Compound  Symmetry  Functional  Result
K2PbPuBr8  P2/m  HSE06  calculated minimum direct band gap 1.08 eV
BaMg4In  Cmcm  r²SCAN  average volume of barium atoms by Bader partitioning 31.3 Å3; average volume of magnesium atoms by Bader partitioning 22.0 Å3; average volume of indium atoms by Bader partitioning 54.9 Å3
Ca3Na2Si3O10  No. 15  r²SCAN  effective mass of holes at 15° to the c-axis 22 m_0; m*h,b 25 m_0
RbEu2F8  C2/m  r²SCAN  formation energy from the elements -3.47 eV per atom
C18H13N3  No. 2  r²SCAN+rVV10  cell volume per atom 9.5 Å³/atom
RhPt5Zn6  P2/m  r²SCAN  optical absorption per unit volume of a small spherical particle in water between 400 and 700 nm 20 μm²/μm³; optical absorption per unit volume of a small spherical particle in water between 700 and 1350 nm 5.5 μm²/μm³
Rb2MnV2O7  P42/mnm  r²SCAN+U  incompressibility 37 GPa
CuSmSb2  No. 129  r²SCAN  reflectivity at 450 nm 47 %; reflectivity at 550 nm 48 %; reflectivity at 633 nm 49 %; reflectivity at 650 nm 49 %